r²SCAN run on Rb2Te5 [#12], on the lattice of Cs2Te5 finished: mean distance to the closest neighbouring atom = 3.134 Å, avg. NN distance at the Rb site (10 neighbors) = 4.042 Å
DFT-LDA run on GaAl2N3 [I4/mmm], +1.6% biaxial strain in the (001) plane finished: strain energy = 6.184 meV atom⁻¹, average of the two in-plane principal stresses (tension taken as positive) = 6.973 GPa
SOGGA run on Ca3BAsO3 [#194] (remark: doubtful: it includes the strain energy of another functional's geometry) finished: heat of formation = -2.38 eV atom⁻¹
GGA-PBEsol run on Ta3Mo5 [C2] finished: θ_D from the mean sound velocity = 374.2 K
PET-OMAD-S+D3(BJ) (machine-learned potential) run on In6P2As3Sb [#115] finished: atomic volume = 27.3 Å^3/atom
MACE-MPA-0 (machine-learned potential) run on Cd2YSbO6 [#146], +1.5% shear strain between [0001] and [11-20] (remark: without LO-TO splitting) finished: top zone-centre optical mode = 669 cm^-1
GGA-PBEsol run on Ti3ZnCo2 [P4/mmm] finished: heat of formation = -0.34 eV atom⁻¹
r²SCANh run on BeMg7Se8 [#156] finished: theoretical bandgap energy = 3.91 eV
r²SCAN run on In7P3AsSb3 [#160] (remark: without LO-TO splitting) finished: top zone-centre optical mode = 313 cm^-1
r²SCAN-L run on Pt2RhSi [#12] finished: DOS near E_F (about ±0.2 eV) = 0.737 states/eV per atom
PET-MAD-S 1.6+D3(BJ) (machine-learned potential) run on Se2I [#12] finished: heat of formation = -0.08 eV atom⁻¹
r²SCAN run on ordered Cs1.5Rb0.5Te [#115], +1.5% biaxial strain in the (001) plane (remark: without LO-TO splitting) finished: top zone-centre optical mode = 77 cm^-1